DFT results

Crystal; Case; Theory; Remark; ΔE_sub of Cl relative to the most stable Cl state there [eV]; Relative energy of the substitutional Cl–vacancy pair on Cu sites, referenced to the most stable Cl state there [eV]; Energy penalty for Cl as an interstitial or interstitialcy relative to its most stable state there [eV]
Cl diffusion along the coincidence interface of Cu(111) with bcc Ta(110); matched at 14:10 surface cells, rotated by 10.2°, Ta strained by 3.1% and -2.7%; RPBE; "the same calculation in r2SCAN missed its lab check; an idealized interface"; 0.24; 0.00; 0.26